We ran r²SCAN+rVV10 on the etch step (*O)(*Si)(*SiH)SiF + HF(g) + H2O(g) → (*O)(*Si)SiF2 + *SiH2 + H2O(g) (HF breaking the Si-Si dimer bond, with H2O as the proton's relay; O inserted in one of its back bonds) on H-terminated Si(100)-(2×1), one H per dimer atom (1.18 nm² slab cell) and found that its lower bound on the transition state's imaginary frequency is 52 cm-1.